Calculated properties

In the lab, unstrained NiTe2 (C6, P-3m1) shows a = 3.86, c = 5.28 Å. In the lab, unstrained NiTe2 (CdI2 type, P-3m1) shows a density of 7.73 g/cm³. PBE+D3(BJ) gives CdI2-type nickel ditelluride (-0.75% biaxial strain in the (10-10) plane) a unit cell dimension c of 5.083 angstrom, a density of 8.057 g/cm³, an average nearest-neighbor distance of 2.570 angstrom, a shortest bond length from Te to its first coordination sphere of 2.570 angstrom, a first-shell Te bond distance (max.) of 2.575 angstrom and a strain component in the direction normal to (10-10) of 0.602 %. DFT-PBE gives PbSrSn2O6 [P4mm] (remark: doubtful) a unit cell dimension c of 8.296 angstrom. As measured, unstrained La2O3 (hexagonal, P-3m1) has a = 3.94, c = 6.13 Å and a density of 6.51 g/cm³ (X-ray). DFT-PBEsol predicts that hexagonal lanthanum sesquioxide [P-3m1] (+1.5% biaxial strain in the (10-10) plane) has a unit cell dimension c of 6.127 angstrom, a density of 6.698 g/cm³, an average nearest-neighbor distance of 2.406 angstrom, a shortest bond length from La to its first coordination sphere of 2.348 angstrom, a first-shell La bond distance (max.) of 2.753 angstrom and a strain component in the direction normal to (10-10) of -1.616 %. DFT-PBE gives Pt2Bi [P4/nmm] (-1% biaxial strain in the (100) plane) a unit cell dimension c of 7.386 angstrom, a density of 16.59 g/cm³, an average nearest-neighbor distance of 2.828 angstrom, a shortest bond length from Pt to its first coordination sphere of 2.784 angstrom, a first-shell Pt bond distance (max.) of 2.924 angstrom and a strain component in the direction normal to (100) of 1.746 %.